DFT results

Sr3Ge2O7 (#139) was studied in r2SCAN (remark: without LO-TO splitting), where its highest zone-center phonon equals 679 cm-1. Within r2SCAN, calcium hexaaluminate (CaAl12O19) (#186) is found to have a largest longitudinal e of 0.84 C/m², a largest longitudinal d of 3.5 pC/N, a largest shear d of 3.9 pC/N, a size of hydrostatic d of 2.1 pC/N, a largest longitudinal g of 26.9 mV m/N and a largest thickness coupling k2 of 1.9 %.